First-principles data

Within r2SCAN on r2SCAN+rVV10 geometries, a freestanding (100)-oriented HfO₂ thin film 6 cation layers thick, cut from the ferroelectric orthorhombic Pca2_1 phase (polar axis c, 1×2 cell, bare, doped with 2 Al for Hf and 1 O vacancy per 51 Å² cell, dopants in the middle layers) (remark: not checked against measurements; the doped film is only metastable) is found to have an E_sol(Al) w.r.t. α-Al₂O₃ and monoclinic HfO₂ of 1.136 eV per Al and a doping-induced change in vacuum-level offset (absolute value) of 0.34 eV.